Computed values

With r²SCAN, we obtain for K2BeSi4O10 [P2_1/c] a fraction of the full-spectrum IR intensity in the strongest line between 770 and 1250 cm⁻¹ of 13 %, an IR intensity of the strongest mode between 770 and 1250 cm⁻¹ of 1421 km/mol per formula unit and a total IR intensity per unit volume between 770 and 1250 cm⁻¹ of 32.54 km/mol per Å³.

With r²SCAN, we obtain for orthorhombic magnesium silicon nitride a fraction of the full-spectrum IR intensity in the strongest line between 770 and 1250 cm⁻¹ of 13 %, an IR intensity of the strongest mode between 770 and 1250 cm⁻¹ of 567 km/mol per formula unit and a total IR intensity per unit volume between 770 and 1250 cm⁻¹ of 39.64 km/mol per Å³.